YSeF (P4/nmm) was studied in r2SCAN+D3(BJ), where its E$_{f}$ equals -3.25 eV/atom. Within r2SCAN+rVV10, Sc2PbSb (R-3m) is found to have an E$_{f}$ of -0.77 eV/atom. Within SevenNet-0 (machine-learned potential), Y$_{2}$In$_{2}$Se$_{3}$S$_{3}$ (#1) is found to have an E$_{f}$ of -1.20 eV/atom. NaLuRuH6 (F-43m) was studied in r2SCAN+SOC, where its E$_{f}$ equals -0.57 eV/atom. Within SCAN, ZrRhBi (F-43m) is found to have an E$_{f}$ of -0.98 eV/atom. Within HSE06, MgZnAl (#107) is found to have an E$_{f}$ of 0.01 eV/atom. InPbI2Br (Cm) was studied in HSE06, where its E$_{f}$ equals -0.78 eV/atom. GaZn$_{5}$ (#164) was studied in vdW-DF3-opt2, where its E$_{f}$ equals 0.04 eV/atom. Within PET-OMat-S (machine-learned potential), Sc$_{4}$Pd$_{3}$PtBi$_{4}$ (#215) is found to have an E$_{f}$ of -0.82 eV/atom. Mo$_{5}$RuCuAl (#25) was studied in HSE06, where its E$_{f}$ equals -0.03 eV/atom. PdGeTe (#31) was studied in WC, where its E$_{f}$ equals -0.34 eV/atom. Within BLYP, Ta$_{3}$OsRu$_{2}$Fe$_{3}$Zn$_{3}$ (#44) (remark: doubtful: it includes the strain energy of another functional's geometry) is found to have an E$_{f}$ of -0.13 eV/atom. Ge$_{3}$SeS$_{5}$ (#146) was studied in HSE06+D3(BJ), where its E$_{f}$ equals -0.37 eV/atom. Within r2SCAN, In3AlPAs3 (Cm) is found to have an E$_{f}$ of -0.44 eV/atom. Within PBEsol, Hf$_{2}$GeN (#194) is found to have an E$_{f}$ of -1.23 eV/atom. V2MoCu (P4/mmm) was studied in HSE06, where its E$_{f}$ equals 0.10 eV/atom. Al$_{2}$Ga$_{3}$P$_{4}$Sb (#160) was studied in SevenNet-l3i5 (machine-learned potential), where its E$_{f}$ equals -0.41 eV/atom. Within r2SCAN, Ir2AlSi (Fm-3m) is found to have an E$_{f}$ of -0.58 eV/atom. AgHg$_{2}$InTe$_{2}$Se$_{2}$ (#42) was studied in HSE06, where its E$_{f}$ equals -0.38 eV/atom. Zr$_{2}$InAl (#119) was studied in WC, where its E$_{f}$ equals -0.37 eV/atom. Zn$_{2}$In$_{2}$O$_{5}$ (#160) was studied in MACE-MPA-0 (machine-learned potential), where its E$_{f}$ equals -1.59 eV/atom. Ni$_{2}$CuSi (#139) was studied in r2SCAN, where its E$_{f}$ equals -0.34 eV/atom. Cu$_{3}$PtGa$_{4}$ (#123) was studied in optB88-vdW (remark: doubtful: it includes the strain energy of another functional's geometry), where its E$_{f}$ equals -0.02 eV/atom. BiInTe$_{2}$ (#166) was studied in PBEsol, where its E$_{f}$ equals -0.24 eV/atom. NbW$_{2}$CN$_{2}$ (#38) was studied in HSE06 (remark: doubtful: it includes the strain energy of another functional's geometry), where its E$_{f}$ equals -0.42 eV/atom. Within r2SCAN+SOC, TaVGe (#129) is found to have an E$_{f}$ of -0.43 eV/atom. Within PBEsol, TaNbMoNi (#216) is found to have an E$_{f}$ of -0.06 eV/atom. Within HSE06, CuInSO (#12) is found to have an E$_{f}$ of -0.82 eV/atom. Within PBEsol, MgPb$_{2}$HgTe$_{4}$ (#6) is found to have an E$_{f}$ of -0.33 eV/atom. spinel MgGa$_{2}$O$_{4}$ was studied in PBEsol, where its E$_{f}$ equals -2.21 eV/atom. NaTlS (#129) was studied in MACE-MPA-0 (machine-learned potential) (remark: doubtful: it includes the strain energy of another functional's geometry), where its E$_{f}$ equals -0.65 eV/atom. Within r2SCAN, CaLaPdAu (#38) is found to have an E$_{f}$ of -0.85 eV/atom.